Computed values

Task: estimate the r²SCAN+rVV10 and r²SCAN result for rhombohedral SrBaTeSe (space group R3m, #160) (remark: signs depend on the cell's orientation).
Answer: piezoelectric stress coefficient (e15) 0.04 C/m², piezoelectric stress coefficient (e22) -0.04 C/m², piezoelectric stress coefficient (e31) 0.05 C/m² and piezoelectric stress coefficient (e33) -0.01 C/m²

Task: estimate the r²SCAN+U and HSE06 result for rhombohedral Ni₅Sr₆O₁₅ (space group R32, #155) (remark: signs depend on the cell's orientation).
Answer: piezoelectric stress coefficient (e11) -0.13 C/m² and piezoelectric stress coefficient (e14) -0.11 C/m²

Q: What does r2SCAN give for Bi4V2O11 (space group Cm) (remark: signs depend on the cell's orientation)?
A: The piezoelectric stress coefficient (e11) is -2.08 C/m², the piezoelectric stress coefficient (e12) is -1.58 C/m², the piezoelectric stress coefficient (e13) is -1.00 C/m², the piezoelectric stress coefficient (e15) is 0.44 C/m², the piezoelectric stress coefficient (e24) is 0.73 C/m² and the piezoelectric stress coefficient (e26) is -0.97 C/m².

Task: estimate the r2SCAN result for tetragonal CrY₂O₆ (space group I4̄2m, #121) (remark: signs depend on the cell's orientation).
Answer: piezoelectric stress coefficient (e14) -0.92 C/m² and piezoelectric stress coefficient (e36) -0.25 C/m²

Task: estimate the r²SCAN+rVV10 and r²SCAN result for Se3S2 (space group Cc) (remark: signs depend on the cell's orientation).
Answer: piezoelectric stress coefficient (e11) -0.06 C/m², piezoelectric stress coefficient (e12) -0.03 C/m², piezoelectric stress coefficient (e13) -0.04 C/m², piezoelectric stress coefficient (e15) -0.02 C/m², piezoelectric stress coefficient (e24) -0.02 C/m² and piezoelectric stress coefficient (e26) -0.01 C/m²

Task: estimate the r2SCAN result for hexagonal potassium nonahydridorhenate (space group P6̄2m, #189) (remark: signs depend on the cell's orientation).
Answer: piezoelectric stress coefficient (e11) 0.15 C/m²

Task: estimate the r²SCAN+U and HSE06 result for triclinic InMnBi₂O₆ (space group P1, #1) (remark: signs depend on the cell's orientation).
Answer: piezoelectric stress coefficient (e21) 1.69 C/m², piezoelectric stress coefficient (e22) 1.67 C/m², piezoelectric stress coefficient (e23) 0.10 C/m², piezoelectric stress coefficient (e24) -0.04 C/m², piezoelectric stress coefficient (e25) -0.03 C/m² and piezoelectric stress coefficient (e26) -0.38 C/m²

Task: estimate the r²SCAN+rVV10 and r²SCAN result for triclinic CaAs₂S₄ (space group P1, #1) (remark: signs depend on the cell's orientation).
Answer: piezoelectric stress coefficient (e21) -0.10 C/m², piezoelectric stress coefficient (e22) 0.19 C/m², piezoelectric stress coefficient (e23) 0.03 C/m², piezoelectric stress coefficient (e24) 0.09 C/m², piezoelectric stress coefficient (e25) -0.02 C/m² and piezoelectric stress coefficient (e26) 0.00 C/m²

Q: What does r²SCAN+U and HSE06 give for monoclinic Fe₂CaSi₄O₁₂ (space group C2, #5) (remark: signs depend on the cell's orientation)?
A: The piezoelectric stress coefficient (e34) is -0.07 C/m² and the piezoelectric stress coefficient (e36) is 0.15 C/m².

Task: estimate the r2SCAN result for orthorhombic Ga₂InN₃ (space group Cmc2₁, #36) (remark: signs depend on the cell's orientation).
Answer: piezoelectric stress coefficient (e15) 0.37 C/m², piezoelectric stress coefficient (e24) 0.32 C/m², piezoelectric stress coefficient (e31) 0.52 C/m², piezoelectric stress coefficient (e32) 0.50 C/m² and piezoelectric stress coefficient (e33) -1.07 C/m²

Task: estimate the r2SCAN result for rhombohedral Zn₄CdSe₅ (space group R3m, #160) (remark: signs depend on the cell's orientation).
Answer: piezoelectric stress coefficient (e15) -0.04 C/m², piezoelectric stress coefficient (e22) -0.02 C/m², piezoelectric stress coefficient (e31) -0.02 C/m² and piezoelectric stress coefficient (e33) 0.03 C/m²

Q: What does r²SCAN+rVV10 and r²SCAN give for monoclinic CdAg₂SiTeSe₃ (space group Cm, #8) (remark: signs depend on the cell's orientation)?
A: The piezoelectric stress coefficient (e11) is 0.03 C/m², the piezoelectric stress coefficient (e12) is 0.14 C/m², the piezoelectric stress coefficient (e13) is 0.08 C/m², the piezoelectric stress coefficient (e15) is 0.21 C/m², the piezoelectric stress coefficient (e24) is -0.21 C/m² and the piezoelectric stress coefficient (e26) is -0.01 C/m².

Task: estimate the r²SCAN+rVV10 and r²SCAN result for rhombohedral ZnMgSe₂ (space group R3m, #160) (remark: signs depend on the cell's orientation).
Answer: piezoelectric stress coefficient (e15) -0.11 C/m², piezoelectric stress coefficient (e22) -0.10 C/m², piezoelectric stress coefficient (e31) -0.08 C/m² and piezoelectric stress coefficient (e33) 0.16 C/m²

Task: estimate the r2SCAN result for tetragonal BiAlPd₂Zr₂ (space group I4̄2d, #122) (remark: signs depend on the cell's orientation).
Answer: piezoelectric stress coefficient (e14) -0.17 C/m² and piezoelectric stress coefficient (e36) -0.09 C/m²

Task: estimate the r2SCAN result for monoclinic AlGaBaO₄ (space group C2, #5) (remark: signs depend on the cell's orientation).
Answer: piezoelectric stress coefficient (e14) -0.25 C/m², piezoelectric stress coefficient (e16) -0.49 C/m², piezoelectric stress coefficient (e21) -0.42 C/m², piezoelectric stress coefficient (e22) -0.95 C/m², piezoelectric stress coefficient (e23) -0.14 C/m² and piezoelectric stress coefficient (e25) -0.26 C/m²

Q: What does r²SCAN+U and HSE06 give for rhombohedral SnCr₂ZnO₆ (space group R3, #146) (remark: signs depend on the cell's orientation)?
A: The piezoelectric stress coefficient (e11) is 0.10 C/m², the piezoelectric stress coefficient (e14) is -0.10 C/m², the piezoelectric stress coefficient (e15) is -0.27 C/m², the piezoelectric stress coefficient (e22) is -0.26 C/m², the piezoelectric stress coefficient (e31) is -0.29 C/m² and the piezoelectric stress coefficient (e33) is 0.62 C/m².

Task: estimate the r²SCAN and HSE06 result for tetragonal CuBa₂Si₂O₇ (space group P4̄2₁m, #113) (remark: signs depend on the cell's orientation).
Answer: piezoelectric stress coefficient (e14) 0.20 C/m² and piezoelectric stress coefficient (e36) -0.04 C/m²

Q: What does r2SCAN give for monoclinic HfSrSi₂O₇ (space group C2, #5) (remark: signs depend on the cell's orientation)?
A: The piezoelectric stress coefficient (e14) is 0.43 C/m², the piezoelectric stress coefficient (e16) is 0.54 C/m², the piezoelectric stress coefficient (e21) is 0.01 C/m², the piezoelectric stress coefficient (e22) is -0.22 C/m², the piezoelectric stress coefficient (e23) is -0.29 C/m² and the piezoelectric stress coefficient (e25) is 0.03 C/m².

Q: What does r²SCAN+U and HSE06 give for monoclinic V₃SnO₈ (space group Cm, #8) (remark: signs depend on the cell's orientation)?
A: The piezoelectric stress coefficient (e31) is -0.48 C/m², the piezoelectric stress coefficient (e32) is -0.73 C/m², the piezoelectric stress coefficient (e33) is -0.80 C/m² and the piezoelectric stress coefficient (e35) is 0.01 C/m².

Q: What does r²SCAN+rVV10 and r²SCAN give for SnP2Se3S3 (space group R3) (remark: signs depend on the cell's orientation)?
A: The piezoelectric stress coefficient (e11) is 0.02 C/m², the piezoelectric stress coefficient (e14) is -0.07 C/m², the piezoelectric stress coefficient (e15) is 0.01 C/m², the piezoelectric stress coefficient (e22) is -0.11 C/m², the piezoelectric stress coefficient (e31) is 0.05 C/m² and the piezoelectric stress coefficient (e33) is -0.07 C/m².

Q: What does r²SCAN+rVV10 and r²SCAN give for hexagonal CuBaAs (space group P6̄m2, #187) (remark: signs depend on the cell's orientation)?
A: The piezoelectric stress coefficient (e22) is -0.30 C/m².

Task: estimate the r2SCAN result for cubic Sc₄C₃ (space group I4̄3d, #220) (remark: signs depend on the cell's orientation).
Answer: piezoelectric stress coefficient (e14) 1.31 C/m²

Task: estimate the r²SCAN+U and HSE06 result for triclinic V₂Ti₂O₇ (space group P1, #1) (remark: signs depend on the cell's orientation).
Answer: piezoelectric stress coefficient (e11) 0.19 C/m², piezoelectric stress coefficient (e12) 0.01 C/m², piezoelectric stress coefficient (e13) 0.07 C/m², piezoelectric stress coefficient (e14) 0.14 C/m², piezoelectric stress coefficient (e15) -0.14 C/m² and piezoelectric stress coefficient (e16) 0.06 C/m²

Task: estimate the r2SCAN result for hexagonal thallium(I) arsenate (space group P6₃, #173) (remark: signs depend on the cell's orientation).
Answer: piezoelectric stress coefficient (e14) -0.02 C/m², piezoelectric stress coefficient (e15) 0.00 C/m², piezoelectric stress coefficient (e31) -0.12 C/m² and piezoelectric stress coefficient (e33) -0.56 C/m²

Q: What does r²SCAN+U and HSE06 give for SrVMoO6 (space group P1) (remark: signs depend on the cell's orientation)?
A: The piezoelectric stress coefficient (e21) is 0.15 C/m², the piezoelectric stress coefficient (e22) is 0.15 C/m², the piezoelectric stress coefficient (e23) is -0.23 C/m², the piezoelectric stress coefficient (e24) is 0.35 C/m², the piezoelectric stress coefficient (e25) is 0.30 C/m² and the piezoelectric stress coefficient (e26) is -0.21 C/m².

Q: What does r²SCAN and HSE06 give for triclinic Al₂MnSeS₃ (space group P1, #1) (remark: signs depend on the cell's orientation)?
A: The piezoelectric stress coefficient (e21) is -0.02 C/m², the piezoelectric stress coefficient (e22) is -0.01 C/m², the piezoelectric stress coefficient (e23) is -0.01 C/m², the piezoelectric stress coefficient (e24) is 0.02 C/m², the piezoelectric stress coefficient (e25) is 0.13 C/m² and the piezoelectric stress coefficient (e26) is -0.01 C/m².

Task: estimate the r²SCAN+rVV10 and r²SCAN result for monoclinic HgAg₂GeSe₂S₂ (space group C2, #5) (remark: signs depend on the cell's orientation).
Answer: piezoelectric stress coefficient (e34) -0.31 C/m² and piezoelectric stress coefficient (e36) 0.47 C/m²

Q: What does r2SCAN give for triclinic dicalcium phosphate (space group P1, #1) (remark: signs depend on the cell's orientation)?
A: The piezoelectric stress coefficient (e11) is 0.09 C/m², the piezoelectric stress coefficient (e12) is -0.02 C/m², the piezoelectric stress coefficient (e13) is -0.08 C/m², the piezoelectric stress coefficient (e14) is 0.02 C/m², the piezoelectric stress coefficient (e15) is 0.02 C/m² and the piezoelectric stress coefficient (e16) is -0.03 C/m².

Q: What does r²SCAN+rVV10 and r²SCAN give for Cu2SiTe3 (space group Cc) (remark: signs depend on the cell's orientation)?
A: The piezoelectric stress coefficient (e31) is -0.04 C/m², the piezoelectric stress coefficient (e32) is -0.06 C/m², the piezoelectric stress coefficient (e33) is 0.24 C/m² and the piezoelectric stress coefficient (e35) is -0.01 C/m².

Q: What does r²SCAN+U and HSE06 give for rhombohedral FeSb₃P₆O₂₄ (space group R3, #146) (remark: signs depend on the cell's orientation)?
A: The piezoelectric stress coefficient (e11) is 0.01 C/m², the piezoelectric stress coefficient (e14) is 0.05 C/m², the piezoelectric stress coefficient (e15) is -0.05 C/m², the piezoelectric stress coefficient (e22) is -0.02 C/m², the piezoelectric stress coefficient (e31) is -0.02 C/m² and the piezoelectric stress coefficient (e33) is -0.07 C/m².

Task: estimate the r²SCAN+U and HSE06 result for rhombohedral In₂ScFeO₆ (space group R3, #146) (remark: signs depend on the cell's orientation).
Answer: piezoelectric stress coefficient (e11) -0.09 C/m², piezoelectric stress coefficient (e14) -0.02 C/m², piezoelectric stress coefficient (e15) -0.37 C/m², piezoelectric stress coefficient (e22) -0.12 C/m², piezoelectric stress coefficient (e31) -0.26 C/m² and piezoelectric stress coefficient (e33) -1.16 C/m²

Task: estimate the r2SCAN result for InNb3O9 (space group P21) (remark: signs depend on the cell's orientation).
Answer: piezoelectric stress coefficient (e34) 0.87 C/m² and piezoelectric stress coefficient (e36) -0.69 C/m²